First-principles data

At the r2SCAN level, Co2Zr8C (C2/m) (remark: metallic, and in good metals electrons carry most of the heat) shows a Pugh's ductility index (B/G) of 2.17, a vl of 5.09 km/s, a transverse elastic wave velocity vt of 2.72 km/s, an average sound velocity of 3.04 km/s, a Debye temperature of 338 K and a lower limit of lattice thermal conductivity of 0.82 W/m·K.
At the r2SCAN level, AuPd6As (C2/m) shows a 4p orbital population per As atom (occupied states) of 3.2 and an occupied As 4p band centre relative to EF of -5.12 eV.
According to r2SCAN+rVV10, Ba4GaI2Br (P2/m) has an imaginary part of the dielectric constant due to interband transitions at 3 eV of 2.7 and an imaginary part of the dielectric constant due to interband transitions at 5 eV of 2.1.
According to r2SCAN+rVV10 shifted to the HSE06 gap, Cs2LiSrBr5 (Cmc21) has a photon energy at which the direct absorption coefficient reaches 1 μm⁻¹ of 5.62 eV, a theoretical absorption threshold measured from the band-gap energy of 0.12 eV, a photon energy at which the direct absorption coefficient reaches 10 μm⁻¹ of 6.59 eV, an α at 589 nm (direct transitions only) of 0.00 per μm and a limiting efficiency of a 0.5-micrometre-thick solar cell based on the direct absorption spectrum of 0.0 %.
At the r2SCAN level, Ga4Rh2NiCa (R-3m) shows an average Bader charge of Ca of 1.39 e, an average Bader charge of Ni of -0.17 e, an average Bader charge of Rh of -0.99 e and an average Bader charge of Ga of 0.19 e.
According to r2SCAN+rVV10, UKRbS4 (Cmcm) has an effective mass of electrons along the crystallographic c axis of 1.5 m0 and an electron mass parallel to the a-axis of 1.5 m0.
According to r2SCAN, BaV12S16 (Cm) has a total magnetic moment per atom of 0.00 μB per atom.
At the r2SCAN level, lithium tungstate (R-3) shows a modulus of rigidity (G) of 18.8 GPa, a Young modulus of 49.7 GPa, a transverse contraction ratio of 0.32, a mass density of 4.60 g cm⁻³, a bulk modulus of 46.6 GPa and a universal anisotropy index A^U of 0.41.
At the r2SCAN level, Ni2ZrLa (P4/mmm) shows an imaginary part of the dielectric constant due to interband transitions at 3 eV of 13 and an imaginary part of the dielectric constant due to interband transitions at 5 eV of 9.4.
At the r2SCAN level, UCsBS4 (P21/m) shows a CBM effective mass of 5.00 m0.
According to r2SCAN, CuInS2 (R3m) has a real part of the relative permittivity at 633 nm of 7.4 and an imaginary relative permittivity (2nk) at 633 nm of 4.3.
At the r2SCAN level, CoTl3K3O8 (R-3m) shows a distance to the convex hull of 71 meV/atom, a crystal binding energy relative to isolated atoms of 3.54 eV per atom, a mass density of 6.52 g cm⁻³ and a formation energy E_f calculated with spin–orbit coupling (SOC) of -1.107 eV per atom.
At the r2SCAN level, Ni15TaSb4 (P4/mmm) shows a mean Bader atomic volume of tantalum of 12.4 Å^3, a mean Bader atomic volume of nickel of 11.5 Å^3 and a mean Bader atomic volume of antimony of 16.4 Å^3.
At the r2SCAN+rVV10 level, Ba2LaAl2Sb4 (C2/m) shows an orbital-resolved DOS at EF for Ba 5d (eV⁻¹ per Ba atom) of 0.60, an orbital-resolved DOS at EF for La 5d (eV⁻¹ per La atom) of 1.10, an orbital-resolved DOS at EF for La 4f (eV⁻¹ per La atom) of 0.064, an orbital-resolved DOS at EF for Al 3p (eV⁻¹ per Al atom) of 0.19, an orbital-resolved DOS at EF for Sb 5s (eV⁻¹ per Sb atom) of 0.016 and an orbital-resolved DOS at EF for Sb 5p (eV⁻¹ per Sb atom) of 0.091.
According to r2SCAN, LiNa3F4 (Cmmm) has a heat of formation of -2.97 eV per atom.
At the r2SCAN level, CdGeAsP (I212121) shows a stiffness matrix element C44 of 47.4 GPa, a stiffness matrix element C55 of 46.4 GPa and a stiffness matrix element C66 of 44.7 GPa.
According to r2SCAN, LiSr2Pt4Si3 (P-4m2) has a magnitude of CQ(Sr) of 22.0 MHz and a position of the highest-frequency peak in the strontium NQR spectrum of 3.66 MHz.
At the r2SCAN level, ZnPd5Zr (P4/mmm) shows a 4d orbital population per Zr atom (occupied states) of 2.8, an occupied Zr 4d band centre relative to EF of -2.87 eV, a 4d orbital population per Pd atom (occupied states) of 9.4, an occupied Pd 4d band centre relative to EF of -2.64 eV, a 3d orbital population per Zn atom (occupied states) of 10 and an occupied Zn 3d band centre relative to EF of -6.78 eV.
At the r2SCAN level, AlHf4AsN2 (P-6m2) shows an unscreened free-electron (Drude) plasma energy of 3.36 eV, a lowest principal unscreened plasma frequency of 2.89 eV, a lowest-energy plasmon of 17.55 eV, a solar absorptivity of the opaque material of 44 %, a fraction of daylight transmitted by a 10-nm-thick film of 21 % and an energy width ΔE of the hyperbolic window of 0.00 eV.
At the r2SCAN level, Ti4PdN2 (Cmcm) shows a Ti–N nearest-neighbor distance of 2.07 angstrom and a Ti–Pd nearest-neighbor distance of 2.53 angstrom.
At the r2SCAN level, Zn2Tl2KF7 (I4/mmm) shows an atomic volume of 15.3 Å³ per atom.
According to r2SCAN, Ca2GeS4 (P21) has a Ge–S nearest-neighbor distance of 2.20 angstrom and a Ca–S nearest-neighbor distance of 2.85 angstrom.
According to r2SCAN+rVV10 shifted to the HSE06 gap, C7H7CeN2O8 (P-1) has a refractive index n (λ → ∞) of 1.75, an optical permittivity ε_opt of 3.05, a refractive index at a wavelength of 589 nm of 1.96, a long-wavelength birefringence of 0.294, a birefringence at 589 nm of 0.726 and a photon energy at which the direct absorption coefficient reaches 1 μm⁻¹ of 2.26 eV.
At the r2SCAN level, PtLi4SiO6 (C2) shows an effective hole mass along a direction tilted 3° from the normal to the a–b plane of 3.2 m0, a hole mass along the b-axis of 3.8 m0 and a hole mass 3° off the a-axis of 8.4 m0.
According to r2SCAN+rVV10, Ba2Te3O8 (C2/c) has a conduction-band density-of-states effective mass of 4.8 m0, an effective density of states at the conduction band edge at 300 K of 2.7e+20 cm⁻³, a splitting between the lowest and second-lowest conduction bands of 0.00 eV, a hole effective mass of 15 m0, an effective hole mass for density of states calculations of 16 m0 and a 300 K effective density of valence-band states NV of 1.6e+21 cm⁻³.
At the HSE06 level, K3BAs2 (C2/c) shows a theoretical energy gap of 2.11 eV.
According to r2SCAN, Al3Cu2Sr2 (C2/m) has a CIELAB lightness L* of 78, a color coordinate a* of 2, a b* value of 1 and a CIELAB chroma C* of 2.
At the HSE06 level, LiLa3GeS7 (P63) shows a theoretical energy gap of 2.85 eV. Experiment gives LiLa3GeS7 (P63) a band gap of 3.02 eV (hexagonal).
According to r2SCAN, Ca2Au3Sn (Pmm2) has a mean Bader atomic volume of calcium of 13.8 Å^3, a mean Bader atomic volume of gold of 28.1 Å^3 and a mean Bader atomic volume of tin of 27.7 Å^3.
According to r2SCAN, GeTa3S6 (P63/mcm) has a N(EF) of 0.25 per eV per atom.
At the r2SCAN+rVV10 level, MnBiNaSe3 (P21/m) shows an atomic volume of 27.2 Å³ per atom.
At the HSE06 level, Bi2AcCs3Se6 (C2/m) shows a theoretical lowest direct bandgap of 2.67 eV, a bandgap calculated with spin–orbit coupling (SOC) of 2.04 eV and a theoretical SOC-corrected minimum direct gap of 2.05 eV.